According to HSE06, a complex of a C atom occupying an O lattice site and a Ca atom occupying an Al lattice site in α-alumina (R-3c, #167) (charge 0, spin 1/2, about C1 symmetry, nucleus: O with 3 Al at 1.82 to 2.07 Å, 2.38 Å from the atom with the most spin) (remark: this charge is never the stable one) has a local p-channel spin population (PAW-sphere projection) of 0.095 electrons.

At the HSE06 level, an Y atom occupying a Zr lattice site in monoclinic zirconia (P2_1/c, #14) (charge +1, spin 1, about C1 symmetry, nucleus: O with 3 Zr at 2.09 to 2.40 Å and 1 O at 2.26 Å, 2.68 Å from the atom with the most spin) (remark: a lower, rearranged state exists) shows a local p-channel spin population (PAW-sphere projection) of 0.466 electrons.